Computed values

[DD-PBE0 on HSE06 geometries] monoclinic ZrO2 (space group P21/c), C on O's site next to Ge on Zr's site, charge -1, spin 1/2, on the O site with 4 Zr at a mean 2.21 Å, about C1 symmetry, nucleus: Zr with 6 O at 2.07 to 2.29 Å and 1 C at 2.50 Å, 2.5 Å from the atom with the most spin (remark: this charge is never the stable one): quadrupole coupling eQVzz/h of ⁹¹Zr = -27.1 MHz, net spin on the atom (in its Voronoi cell) = 0.012 electrons